{"compound": "Ir(111), with a quarter layer of O in fcc hollows (2×2)", "system": "Cl atom (bonded to Nb; Cl-Nb 2.28 Å; one of 2 alike) of intact adsorbed NbCl5, coverage 0.98 per nm²", "method": "r2SCAN on r2SCAN+rVV10 geometries", "remark": "partly dissociated, with a bond stretched by over 18%; at best metastable, as a reacted form is lower; a bond of the surface opens", "ground-state QTAIM charge of Cl [e]": -0.49, "Cl Bader charge (core-hole state, incl. hole charge) [e]": 0.07, "gain in QTAIM electron population of the adsorbate due to the core hole (exaggerates the charge transfer)": 0.68, "spread of initial-state Cl 2p3/2 binding-energy shifts over like sites (maximum minus minimum) [eV]": 0.06}
{"compound": "hydroxylated hexagonal La2O3(0001) (10.0 OH/nm²)", "system": "surface O atom (bonded to 3 La, and to Zr of the adsorbate; 0.3 Å below the adsorbate-free surface's top heavy atom) beside the adsorbed product of the step O-Zr(NEtMe)3* + H2O → O-Zr(NEtMe)2(OH)* + HNEtMe (earlier: Zr(NEtMe)4 binds at O-H and loses NEtMe as HNEtMe), adsorption density 0.83 nm⁻²", "method": "PBEsol ΔSCF on r2SCAN+rVV10 geometries", "remark": "its lab check passed, but had no case like this; one of several forms of this termination; the surface is metastable, as it has a lower form; the substrate's O line converged slowly; the product may have lower forms; a little less sure, as it converged slowly", "binding energy offset of the oxygen 1s photoemission peak from the substrate's own peak [eV]": 0.97}
{"compound": "(0001) face of wurtzite-structure ZnO after hydroxylation, carrying 5.6 OH bridges per nm²", "system": "C atom (bonded to 3 H and N; one of 2 alike) of intact adsorbed SiMe3(NMe2), adsorption density 0.92 nm⁻²", "method": "r2SCAN on r2SCAN+rVV10 geometries", "remark": "the slab has an unscreened polarization field; a bond of the surface opens", "ground-state QTAIM charge of C [e]": 0.24, "C Bader charge (core-hole state, incl. hole charge) [e]": -0.83, "gain in QTAIM electron population of the adsorbate due to the core hole (exaggerates the charge transfer)": 0.13, "spread of initial-state C 1s binding-energy shifts over like sites (maximum minus minimum) [eV]": 0.22}
{"compound": "zircon (ZrSiO4)", "system": "(La_{Zr}–N_{O}) defect complex, net charge 0, S = 1 spin state, roughly Cs-symmetric", "method": "r2SCAN on HSE06 geometries", "remark": "such values missed their lab check; the ground state is unsure; not corrected for spin contamination", "ZFS parameter D (spin-spin only) [MHz]": 44295, "magnitude of the spin-spin contribution to the fine-structure parameter E [MHz]": 403}
{"compound": "single Ni adatom at a close-packed step of Cu(100)", "method": "transition-state theory on RPBE with r2SCAN+rVV10's prefactor", "remark": "the same calculation in r2SCAN+rVV10 missed its lab check on barriers", "periphery-diffusion hopping rate per path along the foot of the step at 25 °C [s⁻¹]": 410000, "periphery-diffusion hopping rate per path along the foot of the step at 100 °C [s⁻¹]": 1.1e+07, "periphery-diffusion hopping rate per path along the foot of the step at 250 °C [s⁻¹]": 4.7e+08, "periphery-diffusion hopping rate per path along the foot of the step at 400 °C [s⁻¹]": 3.8e+09}
{"compound": "H-covered Ge(001)-2×1", "system": "reaction GaCl3(g) + H* → GaCl2* + HCl(g) (exchange with a surface group; the two bonds swap partners) at a surface Sn atom next to Ge, 2.56 nm² cell", "method": "r2SCAN+rVV10", "remark": "not checked against measurements", "E_a from the adsorbed state [eV]": 1.08, "apparent activation energy (TS relative to the separated reactants) [eV]": 0.15, "energy barrier of the reverse surface reaction, from adsorbed products [eV]": 0.56}
{"compound": "clean Ta(110)", "system": "surface Ta atom (bonded to H and 10 Ta, and to Si of the adsorbate; level with the adsorbate-free surface's top heavy atom; one of 3 alike) beside reacted SiH4 (split into SiH (on Ta) and 3 × H (on Ta)), adsorption density 0.81 nm⁻²", "method": "r2SCAN on r2SCAN+rVV10 geometries", "remark": "other products may be lower", "ground-state QTAIM charge of Ta [e]": 0.26, "Ta Bader charge (core-hole state, incl. hole charge) [e]": -0.52, "spread of initial-state Ta 4f7/2 binding-energy shifts over like sites (maximum minus minimum) [eV]": 0.29}
{"compound": "bilayer of BiTeCl (Cl-Bi-Te from the bottom) on BiTeCl (Te-Bi-Cl from the bottom) sliding from AbC AcB to AbC BaC stacking", "system": "stacking order: bottom → top, anions: uppercase", "method": "rev-vdW-DF2", "remark": "the same calculation in r2SCAN+rVV10 missed its lab check; sensitive to the choice of valence shells", "shear domain-wall width w from the Frenkel-Kontorova (FK) model [nm]": 2.63}
{"compound": "alpha-Al2O3", "space_group": "R-3c", "system": "Fe_{i}, q = +1, S = 3/2, without phonon–carrier scattering, n_def = 1×10²⁰ cm⁻³", "method": "r2SCAN + T-matrix and Boltzmann transport", "remark": "this method missed its lab check on dopants that give free carriers; the defect's scattering is probably a little low; leaves out scattering by the defect's spin or reorientation", "⟨τ_ph-def⁻¹⟩ at 2 THz (IFC perturbation only) [ns⁻¹]": 2.2, "⟨τ_ph-def⁻¹⟩ at 3 THz (IFC perturbation only) [ns⁻¹]": 14, "⟨τ_ph-def⁻¹⟩ at 4 THz (IFC perturbation only) [ns⁻¹]": 54, "⟨τ_ph-def⁻¹⟩ at 6 THz (IFC perturbation only) [ns⁻¹]": 170, "⟨τ_ph-def⁻¹⟩ at 8 THz (IFC perturbation only) [ns⁻¹]": 170, "⟨τ_ph-def⁻¹⟩ at 12 THz (IFC perturbation only) [ns⁻¹]": 160}
{"compound": "Si–N bond cleavage by F⁻ in the silicon nitride cluster model Si(OH)3-NHSiH3 in aqueous solution", "system": "associative pathway, 2 additional explicit waters, etchant concentration 1 mol/L", "method": "B3LYP-D4/C-PCM", "remark": "this method missed its lab check; ωB97M-V's Si-N barriers are far below those from measured etch rates", "Gibbs energy change at 25 °C on going from the structure at the foot of the ωB97M-V barrier to the one at its top [kJ/mol]": 71.1}
{"compound": "gas-phase ion-pair formation e⁻ + Co(CO)(NO)(py) → Co(NO)(py)⁻ (rearranged) + CO⁺ + e⁻", "system": "py: pyridine", "method": "B2GP-PLYP-D3(BJ)//ωB97X-D3(BJ)", "remark": "not checked against measurements", "reaction threshold energy from thermochemistry at 0 K [eV]": 14.17}
{"compound": "the gas-phase oxidative addition Rh(EtCp)(CO) + HF → RhH(EtCp)F(CO)", "method": "PBE0-D3(BJ)//ωB97X-D3(BJ)", "remark": "the same calculation in ωB97M-V missed its lab check on transition metals' reaction enthalpies", "ΔH_rxn at 298 K [kJ/mol]": -71.3}